Computed values

monoclinic ordered CuAl0.5Ga0.5O2 (space group P2/c) (superlattice with a 2 + 2 repeat) was studied in HSE06 hybrid DFT, where its Ga–neighbour distance averaged over the 6 closest atoms equals 1.983 Å and its Al–neighbour distance averaged over the 6 closest atoms equals 1.918 Å.